## rearranged amorphous SiO<sub>2</sub> with OH, then modified by adding 4.1 HF per nm², recoil ejection of H2O from the surface, 0 K, 1.45 nm² cell, one trajectory, 1.048 eV kick of H<sub>2</sub>O as one unit along the outward surface normal, not covalently bound, H outermost
r²SCAN molecular dynamics results
remark: may be off, as the trajectory didn't conserve energy well; a learned potential made the glass
force pulling the H2O back (at 143.8 fs): 0.10 eV/Å